Relaxed structures from a DFT study of interstitial Fe in ScAl7N8 (Cm)

They can include metastable forms and reference structures, such as a clean host or a free molecule. Learned potentials proposed many of the starting structures, and made any amorphous part.

A periodic cell (Al28FeN32Sc4, charge -1, net moment 1 μB), relaxed in HSE06 with forces of up to 0.15 eV/Å left:
65
Lattice="-5.0116 6.3218 5.4805 5.0116 6.3218 -5.4805 -5.0257 6.3218 -5.484" pbc="T T T"
Al 0.031 11.056 -8.293
N -0.454 9.438 -7.558
Al -2.293 9.391 -7.52
Al 2.45 9.46 -7.379
Al -2.445 12.589 -7.296
N -0.538 12.591 -7.297
Al -2.546 15.772 -7.28
Fe -4.079 9.811 -6.279
N -2.934 6.331 -5.467
Sc -5.017 6.443 -5.459
N -2.388 9.449 -5.533
N 2.095 9.448 -5.459
Sc -0.179 9.463 -5.507
Sc -4.966 12.334 -5.516
N -2.871 12.622 -5.469
Al -0.029 12.659 -5.45
Al -5.009 15.75 -5.464
N -3.058 15.785 -5.44
N -5.56 14.187 -4.59
N -5.577 17.316 -4.582
Al -2.374 7.868 -4.54
Al -2.394 11.051 -4.543
Al -2.472 14.188 -4.548
N -0.457 7.753 -4.448
Al 2.273 7.77 -4.442
N -0.465 11.173 -4.435
N -5.918 7.842 -4.319
N -5.941 11.037 -4.281
N -3.104 4.735 -2.757
N 1.981 4.719 -2.791
N -3.131 7.9 -2.777
N -3.114 11.03 -2.754
Al -4.966 14.146 -2.829
N -3.088 14.179 -2.754
Al -0.01 4.778 -2.705
Al -5.051 7.89 -2.7
Al -5.046 11.013 -2.694
N 1.849 7.847 -2.606
Al -0.025 7.86 -2.646
Al -0.026 11.076 -2.643
N -0.662 3.137 -1.879
Al -2.56 6.311 -1.852
N -0.704 6.318 -1.91
N -5.66 9.446 -1.865
Al -2.483 9.456 -1.856
N -0.655 12.659 -1.884
N -0.588 9.466 -1.817
Al -7.459 12.618 -1.815
N -5.552 12.628 -1.799
Al -2.533 12.618 -1.847
N -3.13 6.327 -0.031
N -2.936 9.44 -0.021
Sc -5 9.461 0.049
Al -5.018 12.584 0.028
N -3.108 12.564 -0.022
Al -0.882 3.122 0.268
Al -2.411 7.84 0.865
Al -2.434 11.024 0.884
Al -7.498 11.064 0.931
Al -2.742 4.81 1.042
N -5.605 7.816 1.011
N -5.622 11.12 1.001
N -3.025 7.813 2.675
Al -4.974 7.879 2.768
N -3.171 4.729 2.885

A periodic cell (Al28FeN32Sc4, charge -2), relaxed in HSE06 with forces of up to 0.11 eV/Å left:
65
Lattice="-5.0116 6.3218 5.4805 5.0116 6.3218 -5.4805 -5.0257 6.3218 -5.484" pbc="T T T"
Al 0.024 11.056 -8.299
N -0.467 9.436 -7.582
Al -2.32 9.404 -7.514
Al 2.448 9.459 -7.365
Al -2.437 12.599 -7.301
N -0.531 12.595 -7.291
Al -2.546 15.774 -7.278
Fe -4.09 9.87 -6.279
N -2.369 9.446 -5.561
N -2.919 6.322 -5.465
Sc -5.003 6.471 -5.462
N 2.074 9.445 -5.455
Sc -0.205 9.465 -5.521
Sc -4.92 12.253 -5.536
N -2.838 12.662 -5.475
Al -5.003 15.742 -5.465
Al -0.044 12.657 -5.439
N -3.051 15.794 -5.437
Al -2.394 7.885 -4.556
Al -2.444 11.043 -4.581
N -5.552 14.17 -4.604
N -5.561 17.322 -4.6
Al -2.463 14.204 -4.538
N -0.466 7.751 -4.446
Al 2.256 7.779 -4.446
N -0.49 11.171 -4.434
N -5.948 7.814 -4.293
N -5.966 11.035 -4.265
N -3.113 4.737 -2.754
N 2.028 4.748 -2.813
N -3.129 7.903 -2.776
N -3.111 11.031 -2.751
Al -4.972 14.144 -2.84
N -3.095 14.181 -2.753
Al 0.023 4.744 -2.653
Al -5.049 7.888 -2.698
Al -5.044 11.011 -2.701
Al -0.033 7.852 -2.645
N 1.84 7.857 -2.604
Al -0.035 11.075 -2.649
N -0.695 3.124 -1.883
N -0.71 6.318 -1.911
N -5.658 9.446 -1.859
Al -2.484 9.459 -1.855
Al -2.536 12.623 -1.85
N -0.658 12.655 -1.883
Al -2.559 6.306 -1.848
N -0.591 9.465 -1.817
Al -7.458 12.615 -1.818
N -5.554 12.624 -1.797
N -3.143 6.323 -0.031
N -2.926 9.44 -0.017
Al -5.023 12.582 0.036
N -3.115 12.566 -0.03
Sc -4.99 9.467 0.058
Al -0.826 3.099 0.282
Al -2.399 7.826 0.861
Al -2.418 11.037 0.873
Al -7.483 11.064 0.946
Al -2.749 4.796 1.035
N -5.593 7.825 1.024
N -5.605 11.117 1.023
N -3.018 7.806 2.669
Al -4.969 7.893 2.792
N -3.18 4.727 2.887

A periodic cell (Al28FeN32Sc4, charge -4), relaxed in HSE06:
65
Lattice="-5.0116 6.3218 5.4805 5.0116 6.3218 -5.4805 -5.0257 6.3218 -5.484" pbc="T T T"
Al 0.069 11.021 -8.26
Al -2.502 9.458 -7.543
N -0.542 9.409 -7.426
N -0.566 12.64 -7.382
Al -2.499 12.675 -7.31
Al -4.749 15.81 -5.742
N -2.791 15.986 -5.637
Al -4.94 9.51 -5.502
N -2.986 9.504 -5.539
Sc -0.036 9.511 -5.498
N -3.018 12.681 -5.512
N 2.082 6.268 -5.368
N 2.039 9.523 -5.441
Al 0.157 6.241 -5.283
Sc -5.17 12.983 -5.303
Al -2.436 7.91 -4.628
Al 2.589 7.917 -4.563
N -5.565 7.98 -4.58
N -5.545 10.98 -4.575
Al -2.505 11.125 -4.621
N -0.615 11.215 -4.583
N -5.483 17.245 -4.584
N -0.542 7.811 -4.508
Al -2.709 14.298 -4.544
Fe -5.796 15.338 -3.956
N -6.237 13.409 -3.601
Al 0.051 11.159 -2.853
Al -4.967 7.899 -2.821
N -3.063 7.918 -2.811
N 1.937 7.929 -2.757
Al -4.948 11.026 -2.79
N -3.051 11.042 -2.806
N -3.066 4.762 -2.739
N 1.887 4.824 -2.689
Al 0.024 7.911 -2.744
Al 0.005 4.81 -2.612
N -2.962 14.185 -2.571
Al -4.846 13.977 -2.517
N -5.63 9.439 -2.097
Al -7.305 12.769 -2.068
Al -7.462 9.558 -2.006
N -0.504 9.575 -2.017
N -0.666 12.595 -1.95
N -0.64 6.405 -1.864
Al -2.456 9.49 -1.858
Al -2.479 3.191 -1.778
N -0.61 3.217 -1.788
Al -2.51 6.378 -1.847
Al -2.505 12.549 -1.768
N -5.347 12.397 -1.541
N -3.279 9.586 -0.198
N -3.148 6.368 -0.065
Sc -5.287 9.563 -0.064
N -7.925 12.705 -0.095
Al -5.067 6.399 -0.027
Al -2.397 4.849 0.893
Al -7.452 11.198 0.908
N -5.75 7.85 0.957
Al -2.656 8.019 0.983
Al -2.418 10.806 0.987
N -5.61 11.178 1.144
N -3.055 4.817 2.662
Al -5.203 7.914 2.746
N -3.399 7.922 2.844
Sc -4.968 6.292 5.414

A periodic cell (Al28FeN32Sc4, charge -3, net moment 1 μB), relaxed in HSE06:
65
Lattice="-5.0116 6.3218 5.4805 5.0116 6.3218 -5.4805 -5.0257 6.3218 -5.484" pbc="T T T"
Al 0.053 11.03 -8.259
Al -2.541 9.468 -7.451
N -0.602 9.418 -7.44
N -0.567 12.642 -7.381
Al -2.495 12.677 -7.313
Al -4.756 15.825 -5.763
N -2.81 15.953 -5.615
Al -4.959 9.505 -5.494
N -3.004 9.506 -5.519
Sc -0.043 9.514 -5.505
N 2.031 9.516 -5.461
N -3.017 12.689 -5.508
N 2.065 6.284 -5.386
Al 0.134 6.26 -5.29
Sc -5.161 12.951 -5.324
Al -2.443 7.905 -4.614
Al 2.582 7.925 -4.563
N -5.573 7.978 -4.573
N -5.554 10.976 -4.572
Al -2.509 11.127 -4.604
N -0.621 11.213 -4.583
Al -2.637 14.285 -4.56
N -5.512 17.244 -4.583
N -0.55 7.822 -4.509
Fe -5.795 15.34 -3.967
N -6.218 13.42 -3.631
Al 0.05 11.165 -2.854
Al -4.969 7.902 -2.815
N -3.064 7.92 -2.798
N 1.939 7.928 -2.756
Al -4.956 11.034 -2.79
N -3.058 11.044 -2.789
N -3.076 4.758 -2.745
N 1.905 4.807 -2.699
Al 0.024 7.914 -2.745
Al 0.008 4.804 -2.625
N -2.992 14.198 -2.621
Al -4.87 13.991 -2.509
N -5.615 9.447 -2.071
Al -7.299 12.763 -2.06
Al -7.456 9.552 -1.992
N -0.508 9.582 -2.022
N -0.665 12.614 -1.955
Al -2.51 6.369 -1.853
N -0.636 6.396 -1.876
Al -2.448 9.489 -1.854
Al -2.477 3.193 -1.796
N -0.604 3.213 -1.794
Al -2.508 12.567 -1.789
N -5.364 12.411 -1.548
N -3.145 6.351 -0.065
N -3.187 9.542 -0.132
Sc -5.225 9.56 -0.059
N -7.929 12.696 -0.089
Al -5.061 6.385 -0.036
Al -2.407 4.828 0.891
N -5.709 7.852 0.95
Al -7.448 11.183 0.908
Al -2.665 7.956 0.992
Al -2.434 10.894 0.969
N -5.6 11.171 1.128
N -3.052 4.813 2.669
Al -5.176 7.92 2.746
N -3.368 7.939 2.84
Sc -4.968 6.298 5.415

A periodic cell (Al28FeN32Sc4, charge -2, net moment 2 μB), relaxed in HSE06 with forces of up to 0.16 eV/Å left:
65
Lattice="-5.0116 6.3218 5.4805 5.0116 6.3218 -5.4805 -5.0257 6.3218 -5.484" pbc="T T T"
Al 0.021 11.073 -8.317
N -0.471 9.455 -7.58
Al -2.33 9.448 -7.527
Al 2.426 9.458 -7.366
Al -2.44 12.597 -7.298
N -0.535 12.602 -7.282
Al -2.543 15.777 -7.274
Fe -4.152 9.483 -6.256
Sc -4.967 6.57 -5.501
N -2.378 9.457 -5.55
Sc -0.212 9.458 -5.523
Sc -4.965 12.338 -5.503
N -2.862 12.627 -5.463
Al -4.988 15.778 -5.472
N 2.061 9.456 -5.444
Al -0.03 12.667 -5.438
N -3.037 15.78 -5.435
Al -2.393 7.866 -4.569
Al -2.397 11.05 -4.57
N -5.538 14.205 -4.616
N -5.539 17.351 -4.615
Al -2.459 14.188 -4.531
N -0.454 7.748 -4.437
Al 2.233 7.769 -4.433
N -0.455 11.168 -4.436
N -5.975 7.842 -4.272
N -5.977 11.069 -4.271
N -3.115 4.731 -2.756
N 2.039 4.764 -2.848
N -3.127 7.892 -2.782
N -3.125 11.023 -2.78
Al -4.988 14.16 -2.839
N -3.112 14.183 -2.754
Al 0.069 4.725 -2.657
Al -5.056 7.892 -2.694
Al -5.054 11.02 -2.695
Al -0.036 7.841 -2.635
N 1.83 7.854 -2.585
Al -0.036 11.075 -2.635
N -0.715 3.14 -1.867
Al -2.552 6.294 -1.86
N -0.69 6.282 -1.897
N -5.654 9.456 -1.854
Al -2.485 9.457 -1.871
Al -2.549 12.62 -1.858
N -0.686 12.636 -1.896
N -0.592 9.458 -1.825
Al -7.449 12.633 -1.819
N -5.544 12.632 -1.802
N -3.132 6.335 -0.044
N -2.916 9.456 -0.036
N -7.877 12.614 0.015
Al -5.039 12.571 0.04
N -3.13 12.576 -0.041
Sc -4.979 9.457 0.066
Al -0.921 3.132 0.316
Al -2.386 7.849 0.837
Al -2.388 11.06 0.84
Al -7.473 11.051 0.947
Al -2.779 4.822 1.048
N -5.589 7.82 1.042
N -5.592 11.097 1.036
N -2.968 7.817 2.628
Al -4.935 7.876 2.832
N -3.181 4.734 2.897

A periodic cell (Al28FeN32Sc4, charge +4, net moment 2 μB), relaxed in DD-RSH-CAM with forces of up to 0.15 eV/Å left:
65
Lattice="-5.0116 6.3218 5.4805 5.0116 6.3218 -5.4805 -5.0257 6.3218 -5.484" pbc="T T T"
Sc -0.011 12.603 -10.92
Al 0.189 11.142 -8.176
N -0.487 9.479 -7.557
Al -2.413 12.644 -7.29
N -0.511 12.625 -7.298
Al -3.314 9.479 -7.136
N -2.959 6.326 -5.47
Al -0.005 6.379 -5.466
N 1.95 6.419 -5.518
Sc -0.035 9.479 -5.514
N 2.078 9.479 -5.504
N -2.959 12.631 -5.47
Al -0.005 12.579 -5.466
Al -4.891 15.801 -5.522
N -2.995 15.801 -5.469
Sc -5.023 12.677 -5.439
Al -5.076 9.479 -5.27
N -3.123 9.479 -5.341
Al -2.407 14.197 -4.568
N -0.593 7.849 -4.486
N -5.617 7.932 -4.457
Al -2.476 7.886 -4.486
Al 2.543 7.941 -4.52
N -5.616 11.025 -4.457
Al -2.476 11.071 -4.486
N -0.593 11.109 -4.487
N -5.694 14.405 -4.41
N -5.694 17.197 -4.41
Fe -6.676 15.801 -3.459
N 1.995 4.68 -2.76
Al -0.017 4.823 -2.766
N -2.964 4.726 -2.745
Al -4.972 7.917 -2.7
N -3.06 7.914 -2.665
Al 0.058 7.895 -2.735
N 1.954 7.867 -2.719
Al -4.972 11.04 -2.7
N -3.06 11.044 -2.666
Al 0.058 11.062 -2.735
Al -4.823 14.138 -2.696
N -2.964 14.231 -2.745
Al -2.457 6.322 -1.852
N -0.573 6.336 -1.892
Al -7.501 9.479 -1.865
N -5.621 9.479 -1.923
Al -2.457 12.635 -1.852
N -0.573 12.621 -1.892
Al -2.369 3.157 -1.814
N -0.323 3.157 -1.785
Al -2.389 9.479 -1.809
N -0.495 9.479 -1.797
Al -7.425 12.635 -1.81
N -5.522 12.655 -1.817
N -3.061 6.217 -0.037
Sc -5.009 9.479 -0.011
N -2.887 9.479 0.156
Al -2.646 7.717 0.844
Al -2.646 11.24 0.844
Al -7.419 11.082 0.913
Al -2.468 4.695 0.961
N -5.533 7.786 0.958
N -5.533 11.171 0.958
Al -5.029 7.813 2.715
N -3.016 7.955 2.721
N -3.057 4.769 2.762

A periodic cell (Al28FeN32Sc4, charge +4, net moment 4 μB), relaxed in DD-RSH-CAM:
65
Lattice="-5.0116 6.3218 5.4805 5.0116 6.3218 -5.4805 -5.0257 6.3218 -5.484" pbc="T T T"
Sc -0.006 12.625 -10.941
Al 0.217 11.215 -8.214
N -0.246 9.479 -7.517
Al -2.425 12.638 -7.292
N -0.518 12.633 -7.294
Al -3.427 9.479 -7.132
N -2.958 6.33 -5.474
Al -0.005 6.374 -5.463
N 1.946 6.409 -5.513
N 2.108 9.479 -5.481
N -2.958 12.628 -5.474
Al -0.005 12.583 -5.463
Sc -5.018 12.655 -5.46
Al -4.914 15.801 -5.515
N -3.009 15.801 -5.466
Sc 0.02 9.479 -5.441
N -3.136 9.479 -5.348
Al -5.106 9.479 -5.242
Al -2.414 14.198 -4.584
N -0.598 7.84 -4.481
Al -2.479 7.886 -4.492
Al 2.547 7.922 -4.508
Al -2.479 11.071 -4.492
N -0.598 11.118 -4.481
N -5.621 7.929 -4.444
N -5.621 11.029 -4.444
N -5.675 14.354 -4.422
N -5.675 17.247 -4.422
Fe -6.599 15.801 -3.382
Al -0.032 4.838 -2.781
N -2.948 4.727 -2.745
N 1.981 4.669 -2.745
Al -4.979 7.923 -2.694
N -3.071 7.91 -2.678
Al 0.048 7.892 -2.729
N 1.944 7.865 -2.714
Al -4.979 11.034 -2.694
N -3.071 11.047 -2.678
Al 0.048 11.065 -2.729
Al -4.794 14.064 -2.734
N -2.948 14.231 -2.745
N -0.587 6.336 -1.904
Al -7.514 9.479 -1.862
N -5.637 9.479 -1.924
N -0.587 12.621 -1.904
Al -2.377 3.157 -1.802
N -0.351 3.157 -1.785
Al -2.46 6.336 -1.844
Al -2.407 9.479 -1.818
N -0.504 9.479 -1.803
Al -7.436 12.641 -1.811
N -5.529 12.646 -1.814
Al -2.46 12.622 -1.844
N -3.066 6.227 -0.033
Sc -5.014 9.479 -0.017
N -2.91 9.479 0.085
Al -2.628 7.751 0.821
Al -2.628 11.206 0.821
Al -7.425 11.082 0.896
Al -2.465 4.713 0.972
N -5.543 7.789 0.953
N -5.543 11.169 0.953
Al -5.044 7.798 2.7
N -3.031 7.967 2.735
N -3.068 4.77 2.766

A periodic cell (Al28FeN32Sc4, charge +3, net moment 1 μB), relaxed in DD-RSH-CAM:
65
Lattice="-5.0116 6.3218 5.4805 5.0116 6.3218 -5.4805 -5.0257 6.3218 -5.484" pbc="T T T"
Sc -0.007 12.607 -10.926
Al 0.098 11.112 -8.166
N -0.71 9.479 -7.488
N -0.525 12.64 -7.295
Al -2.422 12.653 -7.292
Al -2.71 9.479 -7.075
N -2.952 6.324 -5.465
Al -0.017 6.363 -5.455
N 1.939 6.431 -5.517
Sc -0.012 9.479 -5.505
N 2.062 9.479 -5.493
N -2.952 12.633 -5.465
Al -0.017 12.595 -5.454
Al -4.895 15.801 -5.53
N -2.996 15.801 -5.467
Al -5.039 9.479 -5.383
Sc -5.019 12.672 -5.446
N -3.09 9.479 -5.321
N -0.594 7.842 -4.485
Al -2.471 7.875 -4.465
N -5.599 7.954 -4.476
Al 2.558 7.95 -4.526
N -5.599 11.003 -4.476
Al -2.471 11.083 -4.465
N -0.594 11.115 -4.486
Al -2.418 14.203 -4.544
N -5.691 14.391 -4.44
N -5.691 17.21 -4.44
N 2.015 4.679 -2.755
N -3.045 4.715 -2.742
Al 0.035 4.748 -2.721
Al -4.973 7.923 -2.712
N -3.06 7.906 -2.655
Al 0.053 7.876 -2.736
N 1.955 7.874 -2.722
Al -4.973 11.034 -2.712
N -3.06 11.052 -2.655
Al 0.053 11.082 -2.736
Al -4.914 14.168 -2.686
N -3.045 14.243 -2.742
Al -2.469 6.292 -1.855
N -0.575 6.308 -1.902
Al -7.499 9.479 -1.857
N -5.619 9.479 -1.918
N -0.575 12.65 -1.902
Al -2.469 12.665 -1.854
Al -2.396 3.157 -1.82
N -0.463 3.157 -1.795
Al -2.388 9.479 -1.803
N -0.49 9.479 -1.814
Al -7.433 12.627 -1.811
N -5.536 12.639 -1.815
N -3.073 6.205 -0.037
Sc -5.012 9.479 0.004
N -2.883 9.479 0.13
Al -2.635 7.7 0.841
Al -2.635 11.258 0.841
Al -7.43 11.076 0.936
Al -2.454 4.685 0.955
N -5.537 7.796 0.989
N -5.538 11.161 0.989
Fe -1.706 9.479 1.848
N -2.997 7.957 2.725
N -3.057 4.762 2.759
Al -4.976 7.887 2.76

A periodic cell (Al28FeN32Sc4, charge +3, net moment 5 μB), relaxed in DD-RSH-CAM:
65
Lattice="-5.0116 6.3218 5.4805 5.0116 6.3218 -5.4805 -5.0257 6.3218 -5.484" pbc="T T T"
Al 0.127 11.135 -8.156
N -0.671 9.479 -7.432
Al -2.431 12.649 -7.299
N -0.53 12.643 -7.297
Al -2.757 9.479 -7.078
Al -4.863 15.801 -5.557
Sc -5.001 6.318 -5.464
N -2.937 6.329 -5.468
Al -0.033 6.367 -5.456
N 1.924 6.438 -5.521
Sc 0.006 9.479 -5.468
N 2.075 9.479 -5.487
Sc -5.001 12.639 -5.464
N -2.937 12.628 -5.468
Al -0.033 12.59 -5.456
N -2.978 15.801 -5.469
Al -5.052 9.479 -5.375
N -3.101 9.479 -5.317
N -0.6 7.839 -4.477
Al -2.471 7.878 -4.463
Al 2.556 7.947 -4.521
N -5.607 7.958 -4.471
N -5.607 11 -4.471
Al -2.471 11.079 -4.463
N -0.6 11.118 -4.477
Al -2.414 14.196 -4.546
N -5.649 14.338 -4.468
N -5.649 17.263 -4.468
Fe -6.592 15.801 -3.639
N -3.029 4.714 -2.74
N 1.981 4.698 -2.744
Al 0.026 4.756 -2.721
Al -4.977 7.925 -2.713
N -3.067 7.905 -2.658
Al 0.045 7.874 -2.731
N 1.947 7.876 -2.72
Al -4.977 11.032 -2.713
N -3.067 11.052 -2.658
Al 0.045 11.084 -2.731
Al -4.884 14.144 -2.675
N -3.029 14.243 -2.74
Al -2.469 6.3 -1.853
N -0.588 6.312 -1.905
Al -7.497 9.479 -1.867
N -5.624 9.479 -1.926
N -0.588 12.645 -1.905
Al -2.469 12.658 -1.853
Al -2.388 3.157 -1.812
N -0.459 3.157 -1.792
Al -2.406 9.479 -1.798
N -0.499 9.479 -1.815
Al -7.442 12.63 -1.818
N -5.542 12.636 -1.817
N -3.087 6.198 -0.04
Sc -5.032 9.479 -0.003
N -2.915 9.479 0.108
Al -2.678 7.697 0.841
Al -2.678 11.26 0.841
Al -7.426 11.084 0.935
Al -2.455 4.689 0.959
N -5.536 7.794 0.988
N -5.536 11.164 0.988
N -3.03 7.938 2.736
N -3.064 4.76 2.761
Al -4.985 7.88 2.76

A periodic cell (Al28FeN32Sc4, charge +2), relaxed in DD-RSH-CAM:
65
Lattice="-5.0116 6.3218 5.4805 5.0116 6.3218 -5.4805 -5.0257 6.3218 -5.484" pbc="T T T"
Al 0.067 11.075 -8.187
N -0.688 9.466 -7.443
Al -2.43 12.63 -7.308
N -0.53 12.627 -7.306
Al -2.65 9.466 -7.093
Al -0.02 6.342 -5.462
N 1.933 6.408 -5.52
Sc -0.001 9.466 -5.498
N 2.068 9.466 -5.495
N -2.95 12.619 -5.477
Al -0.02 12.591 -5.462
Sc -5.016 12.652 -5.461
Al -4.93 15.788 -5.512
N -3.012 15.788 -5.474
Sc -5.015 18.925 -5.461
Al -5.041 9.466 -5.405
N -3.094 9.467 -5.341
N -0.598 7.823 -4.49
N -5.605 7.948 -4.485
Al -2.474 7.863 -4.481
Al 2.554 7.932 -4.532
N -5.604 10.985 -4.484
Al -2.474 11.07 -4.48
N -0.598 11.11 -4.49
Al -2.436 14.192 -4.55
N -5.67 14.341 -4.472
N -5.67 17.235 -4.473
N 1.995 4.684 -2.754
N -3.061 4.701 -2.748
Al 0.04 4.736 -2.732
Al -4.983 7.908 -2.722
N -3.07 7.891 -2.675
Al 0.04 7.863 -2.738
N 1.945 7.864 -2.728
Al -4.982 11.024 -2.722
N -3.069 11.041 -2.675
Al 0.041 11.07 -2.738
Al -4.945 14.18 -2.707
N -3.061 14.232 -2.748
Al -2.485 6.278 -1.863
N -0.591 6.294 -1.915
Al -7.513 9.467 -1.858
N -5.63 9.466 -1.928
N -0.591 12.638 -1.915
Al -2.485 12.655 -1.863
Al -2.41 3.145 -1.83
N -0.484 3.145 -1.808
Al -2.406 9.466 -1.807
N -0.503 9.467 -1.822
Al -7.442 12.625 -1.827
N -5.542 12.628 -1.825
N -3.078 6.203 -0.039
Sc -5.014 9.466 -0.002
N -7.961 12.635 0.004
N -2.909 9.467 0.079
Al -2.592 7.706 0.833
Al -2.592 11.228 0.833
Al -2.457 4.679 0.948
Al -7.447 11.062 0.93
N -5.558 7.787 0.982
N -5.558 11.145 0.982
Fe -1.749 9.466 1.845
Al -4.972 7.875 2.749
N -3.017 7.927 2.726
N -3.065 4.747 2.753

A periodic cell (Al28FeN32Sc4, charge +2, net moment 4 μB), relaxed in DD-RSH-CAM:
65
Lattice="-5.0116 6.3218 5.4805 5.0116 6.3218 -5.4805 -5.0257 6.3218 -5.484" pbc="T T T"
Al 0.096 11.107 -8.185
N -0.647 9.465 -7.413
Al -2.437 12.638 -7.31
N -0.534 12.633 -7.305
Al -2.701 9.465 -7.114
N -2.933 6.317 -5.477
Al -0.034 6.345 -5.46
N 1.92 6.421 -5.525
Sc 0.01 9.466 -5.472
N 2.076 9.467 -5.493
Sc -4.995 12.615 -5.483
N -2.934 12.616 -5.477
Al -0.033 12.588 -5.461
Al -4.919 15.789 -5.522
N -3.007 15.788 -5.474
Al -5.048 9.466 -5.4
N -3.097 9.466 -5.35
Al -2.436 14.19 -4.554
N -0.6 7.823 -4.483
Al -2.471 7.867 -4.481
Al 2.552 7.934 -4.528
N -5.612 7.955 -4.48
N -5.611 10.978 -4.48
Al -2.471 11.065 -4.482
N -0.6 11.11 -4.484
N -5.627 14.282 -4.497
N -5.629 17.294 -4.498
Fe -6.67 15.787 -3.624
N -3.047 4.704 -2.746
Al 0.023 4.749 -2.734
N 1.956 4.724 -2.743
Al -4.987 7.913 -2.723
N -3.077 7.895 -2.679
Al 0.034 7.866 -2.732
N 1.94 7.871 -2.725
Al -4.986 11.02 -2.723
N -3.076 11.039 -2.68
Al 0.034 11.067 -2.732
Al -4.912 14.147 -2.703
N -3.046 14.229 -2.747
Al -2.487 6.287 -1.862
N -0.609 6.303 -1.92
Al -7.512 9.466 -1.858
N -5.633 9.467 -1.927
Al -2.487 12.646 -1.863
N -0.609 12.63 -1.92
Al -2.406 3.145 -1.826
N -0.48 3.145 -1.808
Al -2.419 9.467 -1.803
N -0.512 9.467 -1.819
Al -7.448 12.616 -1.829
N -5.545 12.621 -1.824
N -3.091 6.192 -0.043
Sc -5.02 9.467 -0.003
Sc -10.006 12.64 -0.003
N -2.923 9.468 0.075
Al -2.607 7.679 0.844
Al -2.607 11.255 0.84
Al -7.447 11.064 0.928
Al -2.459 4.677 0.952
N -5.56 7.786 0.979
N -5.561 11.146 0.979
Al -4.99 7.862 2.747
N -3.057 7.886 2.739
N -3.072 4.74 2.755

A periodic cell (Al28FeN32Sc4, charge +1, net moment 3 μB), relaxed in DD-RSH-CAM:
65
Lattice="-5.0116 6.3218 5.4805 5.0116 6.3218 -5.4805 -5.0257 6.3218 -5.484" pbc="T T T"
Al -0.053 11.092 -8.167
N -0.611 9.456 -7.421
Al -2.506 9.456 -7.309
Al -2.444 12.652 -7.294
N -0.534 12.655 -7.288
Al 0.065 6.335 -5.454
N 1.98 6.34 -5.488
Al -4.985 9.455 -5.459
N -3.031 9.455 -5.467
Sc 0.018 9.456 -5.482
N 2.079 9.457 -5.493
N -2.923 12.629 -5.483
Sc -5 12.668 -5.473
Sc -5 18.886 -5.474
Al -2.454 7.857 -4.567
Al -2.454 11.052 -4.568
Al -2.271 14.107 -4.561
N -0.578 7.801 -4.504
N -5.589 7.939 -4.535
Al 2.57 7.907 -4.545
N -5.589 10.971 -4.535
N -0.578 11.11 -4.504
N -5.723 14.273 -4.462
N -5.723 17.282 -4.46
Fe -4.051 15.778 -4.111
N -3.081 4.696 -2.769
N -3.093 7.848 -2.775
Al -4.98 7.883 -2.782
Al -4.981 11.027 -2.781
N -3.094 11.064 -2.776
N -3.082 14.213 -2.77
N 1.95 4.745 -2.669
Al 0.06 4.751 -2.681
Al 0.023 7.867 -2.741
N 1.945 7.883 -2.724
Al 0.022 11.043 -2.74
Al -5.065 14.141 -2.688
N -5.542 9.455 -2.009
Al -2.574 9.457 -1.98
Al -2.501 6.29 -1.858
N -0.621 6.313 -1.912
N -0.648 9.454 -1.895
Al -2.501 12.62 -1.856
N -0.621 12.598 -1.912
Al -2.413 3.133 -1.82
N -0.512 3.134 -1.83
Al -7.439 9.455 -1.849
Al -7.455 12.579 -1.815
N -5.546 12.578 -1.807
Al -0.898 9.456 -0.064
N -3.031 6.249 -0.009
Al -4.946 6.254 0.027
N -7.475 9.455 0.026
Sc -5.125 9.456 -0.018
N -2.863 9.453 -0.032
N -7.934 12.603 -0.005
Al -2.44 4.684 0.937
Al -7.282 11.126 0.919
N -5.424 7.73 1.021
Al -2.598 7.794 0.995
Al -2.598 11.114 0.992
N -5.424 11.181 1.021
N -3.068 4.704 2.757
Al -4.952 7.838 2.799
N -3.063 7.844 2.814

A periodic cell (Al28FeN32Sc4, net moment 2 μB), relaxed in DD-RSH-CAM:
65
Lattice="-5.0116 6.3218 5.4805 5.0116 6.3218 -5.4805 -5.0257 6.3218 -5.484" pbc="T T T"
Al 0.05 11.071 -8.289
Al -2.258 9.454 -7.526
N -0.437 9.456 -7.542
Al 2.427 9.457 -7.389
Al -2.443 12.596 -7.289
N -0.539 12.601 -7.29
Al -2.544 15.778 -7.284
Fe -4.144 9.472 -6.296
N -2.926 6.322 -5.467
Sc -5.012 6.453 -5.469
N -2.414 9.457 -5.523
Sc -0.156 9.458 -5.497
Sc -5.011 12.458 -5.47
N -2.924 12.594 -5.466
Al -5.003 15.779 -5.464
N 2.082 9.456 -5.447
N -3.055 15.779 -5.445
N -5.576 14.229 -4.57
Al -2.478 14.179 -4.552
N -5.577 17.327 -4.569
Al -2.365 7.852 -4.537
Al -2.365 11.063 -4.536
N -0.46 7.743 -4.444
Al 2.274 7.748 -4.429
N -0.46 11.172 -4.442
N -5.914 7.861 -4.321
N -5.914 11.05 -4.322
N -3.09 4.74 -2.756
N 1.986 4.731 -2.79
N -3.111 7.893 -2.769
N -3.11 11.022 -2.768
Al -4.961 14.163 -2.809
N -3.089 14.174 -2.756
Al 0.015 4.759 -2.736
Al -5.042 7.892 -2.703
Al -5.042 11.021 -2.704
N 1.855 7.845 -2.602
Al -0.013 7.85 -2.649
Al -0.013 11.065 -2.649
N -0.684 3.137 -1.864
Al -2.538 6.305 -1.851
N -0.663 6.283 -1.897
N -5.661 9.457 -1.89
Al -2.478 9.457 -1.851
Al -2.538 12.61 -1.85
N -0.662 12.633 -1.896
N -0.58 9.457 -1.817
Al -7.455 12.638 -1.809
N -5.551 12.634 -1.81
Al -5.017 6.334 0.023
N -3.108 6.346 -0.024
Sc -5.009 9.457 0.028
N -2.944 9.456 -0.022
Al -5.017 12.581 0.022
N -3.108 12.566 -0.023
Al -1.002 3.133 0.296
Al -2.432 7.879 0.877
Al -2.432 11.034 0.877
Al -7.49 11.058 0.928
N -5.614 7.801 0.996
N -5.616 11.114 0.995
Al -2.736 4.843 1.051
Al -4.995 7.838 2.746
N -3.025 7.858 2.69
N -3.156 4.745 2.878
